Simulation summary

AsH3⁺ + SnF4 + 2e⁻ fragmentation channel of gas-phase SnF4(AsH3) under electron impact by CCSD(T)//ωB97X-D3(BJ) (remark: not checked against measurements) → thermodynamic energy threshold E_thr at 0 K 10.07 eV
Mg diffusion along the Σ5 (001) twist grain boundary in fcc Al by DFT (PBEsol) (remark: the same calculation in r2SCAN missed its lab check) → ΔE_sub of Mg relative to the most stable Mg state there 0.00 eV, relative stability of the Mg_Al–V_Al pair (energy above the most stable Mg state there) 0.42 eV, E(Mg interstitial or interstitialcy) − E(most stable Mg state there) 0.90 eV
vanadium nitride (space group P-6m2), indium diffusing by the vacancy mechanism, starting from In on N's site and a vacancy of N, whose lowest pair has In moved to V's site by PBEsol on r²SCAN geometries (remark: the same calculation in r2SCAN missed its lab check; a structure wasn't relaxed in its final electronic state; an upper bound) → activation energy of diffusion at a fixed vacancy concentration 2.44 eV
h-BN (space group P63/mmc), Be on B's site next to N on B's site, at the measured lattice, charge 0, spin 1/2, about Cs symmetry, nucleus: N with 1 N at 1.38 Å and 2 B at 1.46 to 1.48 Å, 1.38 Å from the atom with the most spin by DD-PBE0 on HSE06 geometries → ¹⁴N isotropic hyperfine coupling constant -0.54 MHz, ¹⁴N dipolar HFCC A_dip (A∥ = A_iso + 2A_dip) 4.67 MHz, e²Qq/h (¹⁴N) 5.22 MHz, Voronoi atomic spin population ρ 0.073 electrons
a-InGaZnO4 with 6.9 surface OH sites per nm², band of the W-O stretch of O bonded to Ga and W (mixed with the Ga-O stretch of O bonded to Ga and W; one mode per cell) at the reacting site after the step O-WF5* + H2O → O-WF4(OH)* + HF (earlier: WF6 binds at O-H and loses F as HF), 1.2 nm² cell by rev-vdW-DF2 (remark: one small patch, and a learned potential made the glass; the product may have lower forms) → average length of the stretching bonds 1.813 Å
amorphous gallium zinc oxide with an atomic Ga:Zn ratio of 1:2, O atom (neighbours Ga at 1.85 Å (which has 4 O), Ga at 1.91 Å (3 O), Zn at 1.94 Å (4 O); 3.21 Å from the defect) at an O vacancy (charge 0; the missing O was bonded to 3 Ga; nearest metals Ga at 1.4 Å, Ga at 1.7 Å, Ga at 2.4 Å, Zn at 3.4 Å and Zn at 3.7 Å) by r²SCAN with half a core hole (remark: such values missed their lab check; a learned potential made the glass; includes a lasting rearrangement of the glass) → change in oxygen K-edge X-ray absorption onset energy from that of the same atom without the defect -0.27 eV, shift in the center of gravity of the O K-edge absorption relative to the same atom without the defect 0.01 eV
a-In2O3, O atom (bonded to 4 In; 3.68 Å from the defect) at an O vacancy (charge +2; the missing O was bonded to 3 In; nearest metals In at 2.1 Å, In at 2.2 Å, In at 2.4 Å, In at 2.8 Å and In at 3.3 Å) by LAK on r²SCAN geometries (remark: such values missed their lab check; a learned potential made the glass) → electric quadrupole coupling constant C_Q of the O-17 nucleus 1.22 MHz
amorphous Ga-Zn oxide (Ga:Zn = 5:1), O atom (bonded to 4 Ga; to 3 Ga without the defect; 3.72 Å from the defect) at an O vacancy (charge +2; the missing O was bonded to 3 Ga; nearest metals Ga at 2.3 Å, Ga at 2.3 Å, Ga at 2.9 Å, Ga at 3.0 Å and Zn at 3.3 Å) by r2SCAN meta-GGA (remark: such values missed their lab check; a learned potential made the glass; includes a lasting rearrangement of the glass) → electric quadrupole coupling constant C_Q of the O-17 nucleus -2.84 MHz, electric field gradient asymmetry parameter 0.54
clean (111) surface of silver, etch step CF4(g) → CF3 (on 1 Ag) + F (on 3 Ag) (CF4 breaking its C-F bond), 1.15 nm² cell by RPBE//r²SCAN+rVV10 (remark: not checked against measurements) → binding energy of the reactant on the surface before reaction (negative if bound) 0.15 eV, reaction energy with the separated reactants as the zero of energy 1.35 eV
clean (2×1)-reconstructed Si0.5Ge0.5(001) under −2.0% epitaxial strain, matched to Si, reaction S (adatom) + Si (top layer) → S (top layer) + Si (adatom) (an adatom's exchange into the top layer), 2.36 nm² cell by transition-state theory on RPBE//r²SCAN+rVV10 (remark: not checked against measurements; its electronic state is in doubt; one random arrangement of the alloy) → log10 k (k in s⁻¹) at 400 °C 1.4, log10 k (k in s⁻¹) at 600 °C 4.1, log10 k (k in s⁻¹) at 800 °C 5.8, log10 k (k in s⁻¹) at 1000 °C 6.9
gas-phase reaction MoCl5(NCMe) → MoCl5 + MeCN, NCMe: acetonitrile by a collision-limit estimate on ωB97M(2)//PBE0-D3(BJ) (remark: not checked against measurements) → maximum possible log10 k∞ at 200 °C, k∞ in s⁻¹ 10.1, maximum possible log10 k∞ at 300 °C, k∞ in s⁻¹ 11.4, maximum possible log10 k∞ at 400 °C, k∞ in s⁻¹ 12.3
clean 4H-SiC(11-20) surface, C atom (bonded to H and 2 C, and to Si of the surface) of intact adsorbed acetylacetone (enol), coverage 0.93 per nm² by PBEsol ΔSCF on r²SCAN+rVV10 geometries (remark: not checked against measurements; at best metastable, as a reacted form is lower) → ΔE_B(C 1s) relative to gas-phase acacH (C bonded to H and 2 C) -1.03 eV
α-cristobalite SiO2 (101) with silanol number α_OH = 4.9 nm⁻² (single silanols), Si atom (in C5H14OSbSiTe; bonded to 3 C and Te) of the adsorbed product of the step O-Sb(OEt)2* + Te(SiMe3)2 → O-Sb(OEt)(Te(SiMe3))* + SiMe3(OEt) (earlier: Sb(OEt)3 binds at O-H and loses OEt as EtOH), coverage 0.61 per nm² by r²SCAN ΔSCF on r²SCAN+rVV10 geometries (remark: its lab check passed, but had no case like this; the product may have lower forms) → Si 2p3/2 initial-state shift vs. the substrate line -1.74 eV
carbon (space group Fd-3m), interstitial N at the Lomer edge dislocation, Burgers vector 1/2⟨110⟩, line along ⟨110⟩, glide plane (001), core structure: 5/7 ring, one defect per 10.1 Å of line by r2SCAN meta-GGA (remark: the crystal between the cell's cores is strongly sheared) → distance between nitrogen and its closest atom in the bulk, charge 0 1.27 Å, Lowdin charge of N, bulk defect in charge state 0 -0.24 e, Hirshfeld μ(N), bulk site, charge state 0 0.06 μB, defect-induced volume change upon relaxation in the bulk, charge 0 10.1 Å^3
adsorbate-free Pd(111), O atom (bonded to H and C) of intact adsorbed HCOOH, coverage 0.95 per nm² by r²SCAN ΔSCF on r²SCAN+rVV10 geometries (remark: not checked against measurements) → O 1s CLS with the bare substrate's work function added, vs. gaseous HCOOH (O site bonded to H and C) -2.36 eV, initial-state part of the O 1s shift (relative to O bonded to H and C in gaseous HCOOH, after adding the adsorbate-free surface's work function) 0.87 eV, final-state (screening) part of the O 1s shift (relative to O bonded to H and C in gaseous HCOOH, after adding the adsorbate-free surface's work function) -3.23 eV
aqueous-phase Ge-O bond scission by H3PO4 in the SiGe oxide model cluster Ge(OH)3-OSiH3, 4 further explicit waters, etchant at 1 mol/L, associative path by LC-ωPBE-D3(BJ)/SMD//B3LYP-D4 (remark: this method missed its lab check) → ΔG(separated reactants → reactant complex) at 25 °C 25.4 kJ mol⁻¹, ΔG_TS1 relative to the sum of the isolated reactants (Ge–O bond making, T = 25 °C) 42.5 kJ mol⁻¹, Gibbs free energy of the first intermediate (adduct) relative to the separated reactants at 25 °C 25.6 kJ mol⁻¹, TS2 free energy referenced to the free reactants (H-transfer step, T = 25 °C) 40.1 kJ mol⁻¹, Gibbs free energy of the second intermediate (adduct) relative to the separated reactants at 25 °C 46.3 kJ mol⁻¹, Gibbs free energy change from the isolated reactants to transition state 3 (germanium–oxygen bond scission) at 25 °C 49.2 kJ mol⁻¹